First-principles data

[r2SCAN+rVV10] In5Bi3 (#140), (3 1 0) slab: surface formation energy = 0.47 J/m2
[r2SCAN] Sr8Bi4H2O (#139), (1 1 4) slab: surface formation energy = 0.58 J/m2
[r2SCAN] W5Si3N (P63/mcm), (11-22) surface: surface formation energy = 1.69 J/m2
[r2SCAN] ErPdIn (#189), (30-32) slab: surface formation energy = 1.22 J/m2
[r2SCAN] BaSrDySbO6 (#216), (1 1 1) slab (remark: perhaps lowered by a distortion): surface formation energy = 1.67 J/m2
[r2SCAN] Li3Pb (#225), (1 0 0) slab: surface formation energy = 0.72 J/m2
[r2SCAN] CaMg3Bi3 (#161), (02-21) slab (remark: perhaps lowered by a distortion): surface formation energy = 0.43 J/m2
[r2SCAN+rVV10] YPt7Al2 (#139), (1 1 8) slab: surface formation energy = 2.01 J/m2
[r2SCAN+rVV10] Hg8Bi (I4/mmm), (211) surface: surface formation energy = 0.38 J/m2
[r2SCAN+U] V2SiO4 (#227), (1 1 1) slab: surface formation energy = 2.08 J/m2
[r2SCAN] Nb6RhPd (#200), (3 2 1) slab: surface formation energy = 2.59 J/m2
[r2SCAN] Cu2MgGeSeS3 (#8), (1 1 -2) slab: surface formation energy = 0.57 J/m2
[r2SCAN] Ce3GeTe2 (#12), (1 0 -1) slab: surface formation energy = 0.56 J/m2
[r2SCAN] In2MoO6 (#136), (2 1 1) slab: surface formation energy = 0.95 J/m2
[r2SCAN] α-zirconium, (10-12) slab: surface formation energy = 1.84 J/m2; vs experiment: Zr (α (hcp), P63/mmc): mean surface energy = 1.9 J/m²
[r2SCAN] Sr6YGa(BO3)6 (#148), (10-10) slab: surface formation energy = 1.10 J/m2
[r2SCAN] MnFe6Ge (#65), (0 1 0) slab: surface formation energy = 2.29 J/m2
[r2SCAN] CuAlSeS (Cc), (110) surface: surface formation energy = 0.53 J/m2
[r2SCAN+rVV10] Zr3Ag4Zn2 (Cccm), (132) surface: surface formation energy = 1.73 J/m2
[r2SCAN+rVV10] ordered BeGe0.5Si0.5N2 (#82), (1 0 0) slab: surface formation energy = 4.03 J/m2
[r2SCAN] Th3Ni3Sn4 (#220), (3 1 0) slab, NSP calculation: surface formation energy = 1.29 J/m2
[r2SCAN] InAl2N3 (#186), (10-10) slab: surface formation energy = 1.60 J/m2
[r2SCAN+rVV10] YCoGa2 (#65), (1 0 0) slab: surface formation energy = 1.69 J/m2
[r2SCAN] Nb4ZnSi (P4/mcc), (111) surface: surface formation energy = 2.48 J/m2
[r2SCAN] CdBeTe2 (#122), (1 1 4) slab: surface formation energy = 0.47 J/m2
[r2SCAN+rVV10] LiSiB (F-43m), (111) surface (remark: may be polar): surface formation energy = 2.04 J/m2
[r2SCAN] Fe3Ni (Cmmm), (001) surface: surface formation energy = 2.45 J/m2
[r2SCAN] Sr2Ga3Sn (#69), (0 1 2) slab: surface formation energy = 0.75 J/m2
[r2SCAN] LuOs2Al10 (#63), (0 0 1) slab: surface formation energy = 1.45 J/m2
[r2SCAN] H-LaBO3 (P21/m), (10-1) surface: surface formation energy = 0.78 J/m2
[r2SCAN] CsH2PO2 (cesium hypophosphite) (#62), (0 0 1) slab: surface formation energy = 0.11 J/m2
[r2SCAN+rVV10] Sc3Te2S2 (#12), (0 0 1) slab: surface formation energy = 0.48 J/m2